DFT results

When an In_Ga center (site 4 of 6) in AlGa3N3As (Pm) (substituted fraction x = 1/12) is calculated with MACE-MPA-0 (machine-learned potential), the substitutional energy is 0.34 eV.
When a neutral Cu_Y center (18-fold site) in Cu5Pt5Y2 (Pmmm) (supercell size: 24 atoms) is calculated with DFT-PBEsol, the DOS near E_F (about ±0.4 eV) is 0.467 states/eV per atom.
When Nb3As2P (Imm2) is calculated with hybrid DFT (HSE06), the DOS near E_F (about ±0.4 eV) is 0.174 states/eV per atom.
When the (11-20) surface of MgLaSc2Pd4 (R-3m) (11.4 Å film) is calculated with BEEF-vdW, the work function φ is 3.75 eV.
When a Zn_Si center (site 1 of 2) in PdIrNb2Si2 (Pmc21) (substituted fraction x = 1/8) is calculated with DFT (r2SCAN), the substitutional energy is 1.54 eV.
We ran mBEEF on a neutral V_Zr center (site 2 of 3) in Zr6Ba2O13 (C2/m) (relative to the pure elements, supercell of 42 atoms) (remark: doubtful: it includes the strain energy of another functional's geometry) and found that its defect formation enthalpy ΔH_f is -0.22 eV.
We ran DFT (r2SCAN) on a neutral V_S center in Zn3Mg2SSe4 (R3m) (relative to the pure elements, supercell of 40 atoms) and found that its defect formation enthalpy ΔH_f is 3.91 eV.
We ran DFT (r2SCAN) on the (1 0 0) AlZn2BaGe surface (I4mm) (film 13.3 angstroms in thickness) and found that its work function φ is 3.28 eV.
When a neutral Co_Al center in AlNiCoFe (F-43m) (relative to the pure elements, supercell of 32 atoms) is calculated with rMS-RPBEl (remark: doubtful: it includes the strain energy of another functional's geometry), the defect formation enthalpy ΔH_f is 1.49 eV.
When the (1 0 0) ZnHg2Te3 surface (I-4m2) (film 11.2 angstroms in thickness) is calculated with Stillinger-Weber (force field), the specific surface energy is 0.50 J m⁻².
When an Ir_Al center in AlCo2Si2 (P-3m1) (substituted fraction x = 1/6) is calculated with DFT (r2SCAN), the DOS near E_F (about ±0.4 eV) is 0.443 states/eV per atom.
When the (11-20) NiRuSrO6 surface (P312) (film 5.0 angstroms in thickness) is calculated with hybrid DFT (HSE06) (remark: doubtful: it includes the strain energy of another functional's geometry), the specific surface energy is 0.31 J m⁻².